DFT results

We ran DFT (PBEsol) on MnCoNi2 [Pmmm] (-1% uniaxial strain along [100]) and found that its lattice constant a is 2.437 Å, its lattice constant b is 3.523 Å, its lattice constant c is 4.937 Å, its density is 9.060 g/cm³, its mean distance to the nearest neighbour is 2.427 Å and its shortest distance from Co to its first shell of neighbours is 2.437 Å.

When AuO2 [Cmcm] (-1.5% biaxial strain in the (001) plane) is calculated with PBE+D3(BJ) (remark: doubtful), the lattice constant a is 3.037 Å, the lattice constant b is 10.44 Å, the lattice constant c is 5.062 Å, the mean distance to the nearest neighbour is 2.011 Å, the shortest distance from Au to its first shell of neighbours is 2.008 Å and the longest distance from Au to its first shell of neighbours is 2.017 Å.

When Ga2Al3As5 [R3m] (-4.5% biaxial strain in the (10-10) plane) is calculated with DFT (PBE), the lattice constant a is 4.106 Å, the lattice constant c is 47.44 Å, the density is 4.454 g/cm³, the mean distance to the nearest neighbour is 2.415 Å, the shortest distance from Al to its first shell of neighbours is 2.410 Å and the longest distance from Al to its first shell of neighbours is 2.468 Å.

In the lab, Cl2Sr (Fm-3m) shows a density of 3.05 g/cm³ (given as specific gravity). When Cl2Sr [Pnnm] is calculated with r2SCAN meta-GGA, the lattice constant a is 6.604 Å, the lattice constant c is 4.474 Å, the density is 2.666 g/cm³, the mean distance to the nearest neighbour is 2.897 Å and the shortest distance from Sr to another atom is 2.897 Å.

We ran r2SCAN meta-GGA on Au3InO2 [Pmma] (+1.5% uniaxial strain along [001]) and found that its lattice constant a is 7.560 Å, its lattice constant b is 6.106 Å, its lattice constant c is 5.033 Å, its density is 10.54 g/cm³, its mean distance to the nearest neighbour is 2.095 Å and its shortest distance from In to its first shell of neighbours is 2.386 Å.

When C3NbTaTi [I4mm] is calculated with r2SCAN meta-GGA, the lattice constant a is 3.137 Å, the lattice constant c is 13.29 Å, the density is 9.090 g/cm³, the mean distance to the nearest neighbour is 2.176 Å, the shortest distance from Ti to its first shell of neighbours is 2.186 Å and the longest distance from Ti to its first shell of neighbours is 2.218 Å.

We ran r2SCAN meta-GGA on CdMg2O8Zn5 [Cm] (+0.5% biaxial strain in the (001) plane) and found that its lattice constant a is 21.94 Å, its lattice constant b is 3.303 Å, its lattice constant c is 5.683 Å, its density is 5.146 g/cm³, its mean distance to the nearest neighbour is 1.985 Å and its shortest distance from O to its first shell of neighbours is 1.936 Å.

When Fe7Co5Ni2 [P2/m] (+1% uniaxial strain along [001]) is calculated with DFT (PBEsol), the lattice constant a is 6.167 Å, the lattice constant b is 2.767 Å, the lattice constant c is 9.176 Å, the density is 8.679 g/cm³, the mean distance to the nearest neighbour is 2.409 Å and the shortest distance from Ni to its first shell of neighbours is 2.400 Å.

When C2SiTi [P3m1] (+1% biaxial strain in the (0001) plane) is calculated with DFT-LDA, the lattice constant a is 3.183 Å, the lattice constant c is 15.68 Å, the density is 3.620 g/cm³, the mean distance to the nearest neighbour is 1.923 Å, the shortest distance from Ti to its first shell of neighbours is 1.965 Å and the longest distance from Ti to its first shell of neighbours is 2.052 Å.

When InGa7P8 [P3m1] (+1% biaxial strain in the (0001) plane) is calculated with DFT-LDA, the lattice constant a is 3.876 Å, the lattice constant c is 25.28 Å, the density is 4.295 g/cm³, the mean distance to the nearest neighbour is 2.354 Å, the shortest distance from P to its first shell of neighbours is 2.331 Å and the longest distance from P to its first shell of neighbours is 2.518 Å.

We ran r2SCAN meta-GGA on Y2Sc2AlInN6 [P2/m] and found that its lattice constant a is 5.677 Å, its lattice constant b is 3.296 Å, its lattice constant c is 7.911 Å, its density is 5.537 g/cm³, its mean distance to the nearest neighbour is 2.265 Å and its β of the conventional cell is 90.28 °.

When GeNi2Si3Ti2 [Pm] is calculated with DFT (PBE), the lattice constant a is 5.911 Å, the lattice constant b is 2.905 Å, the lattice constant c is 6.577 Å, the density is 5.442 g/cm³, the mean distance to the nearest neighbour is 2.417 Å and the β of the conventional cell is 90.42 °.

We ran DFT (PBE) on Mn3Mo5Zr4 [P63/mmc] and found that its lattice constant a is 5.294 Å and its lattice constant c is 16.82 Å.

As measured, Ni (α) has a density of 8.9 g/cm³ (293 K). As measured, Ni (α, hcp, P63/mmc) has a = 2.495, c = 4.088 Å (298 K). We ran DFT (PBE) on hcp Ni [P63/mmc] (no spin) and found that its lattice constant a is 2.476 Å, its lattice constant c is 4.089 Å, its density is 8.981 g/cm³ and its mean distance to the nearest neighbour is 2.476 Å.

When GeMoSi [Pnma] (+1.2% biaxial strain in the (001) plane) is calculated with DFT (PBEsol), the lattice constant a is 6.274 Å, the lattice constant b is 3.405 Å, the lattice constant c is 8.441 Å, the density is 7.245 g/cm³, the mean distance to the nearest neighbour is 2.543 Å and the shortest distance from Ge to its first shell of neighbours is 2.513 Å.

We ran DFT (PBE) on N2TiZr [P4/mmm] (+0.5% uniaxial strain along [001]) and found that its lattice constant a is 3.144 Å, its lattice constant c is 4.452 Å, its density is 6.307 g/cm³, its mean distance to the nearest neighbour is 2.223 Å, its shortest distance from Ti to its first shell of neighbours is 2.223 Å and its longest distance from Ti to its first shell of neighbours is 2.226 Å.

We ran r2SCAN meta-GGA on BrF6K2Te [Fm-3m] and found that its lattice constant a is 9.811 Å, its density is 2.811 g/cm³, its mean distance to the nearest neighbour is 2.392 Å, its shortest distance from K to its first shell of neighbours is 3.498 Å and its longest distance from K to its first shell of neighbours is 3.498 Å.

When WGeSi [I4mm] is calculated with DFT (PBE), the lattice constant a is 3.287 Å, the lattice constant c is 8.084 Å, the density is 10.82 g/cm³, the mean distance to the nearest neighbour is 2.648 Å, the shortest distance from Ge to its first shell of neighbours is 2.646 Å and the longest distance from Ge to its first shell of neighbours is 2.711 Å.

We ran r2SCAN meta-GGA on AsGa4Sb3 [Cm] (at 0.5 GPa) and found that its lattice constant a is 14.06 Å, its lattice constant b is 4.251 Å, its lattice constant c is 7.350 Å, its density is 5.522 g/cm³, its mean distance to the nearest neighbour is 2.550 Å and its shortest distance from As to its first shell of neighbours is 2.460 Å.

We ran DFT (PBEsol) on La2Ru3Fe3Si4 [P2/m] (-0.5% uniaxial strain along [010]) and found that its lattice constant a is 5.293 Å, its lattice constant b is 7.175 Å, its lattice constant c is 5.443 Å, its density is 7.776 g/cm³, its mean distance to the nearest neighbour is 2.477 Å and its shortest distance from La to its first shell of neighbours is 3.132 Å.

When Ge3Ni3Si4 [Im-3m] is calculated with DFT (PBE), the lattice constant a is 8.318 Å.

We ran DFT (PBEsol) on Co6Ge6Hf [P6/mmm] (-2.4% biaxial strain in the (0001) plane) and found that its lattice constant a is 4.860 Å, its lattice constant c is 7.783 Å, its density is 10.10 g/cm³, its mean distance to the nearest neighbour is 2.430 Å, its shortest distance from Hf to its first shell of neighbours is 2.643 Å and its longest distance from Hf to its first shell of neighbours is 3.108 Å.

When AgIn4Pt [P4/mmm] is calculated with DFT (PBE), the lattice constant a is 4.628 Å, the lattice constant c is 6.807 Å, the density is 8.683 g/cm³ and the mean distance to the nearest neighbour is 2.841 Å.

We ran DFT-LDA on a 2D form of Bi3SbSe6 and found that its lattice constant a is 4.041 Å, its lattice constant b is 7.011 Å, its mean distance to the nearest neighbour is 2.822 Å and its height between the outermost atoms is 6.923 Å.